Sn2SSe (space group Pmn21) was studied in DFT-LDA, where its average volume per atom equals 24.4 Å^3/atom. Within r2SCAN+D3(BJ), Bi1 Br1 Zn2 (space group R3m, No. 160) is found to have a calculated bandgap energy of 0.00 eV.